Simulation summary

2H-tin(IV) sulfide, under biaxial strain of -1% in the (0001) plane by PBE+D3(BJ) => shear modulus (VRH average) 23.42 GPa, polycrystalline Young's modulus (Hill) 58.19 GPa, C11 134.4 GPa, C12 35.90 GPa, C13 13.89 GPa
TiSiC2 (P-4m2), -0.8% biaxial strain in the (110) plane by LDA (VWN) => calculated bandgap 0.34 eV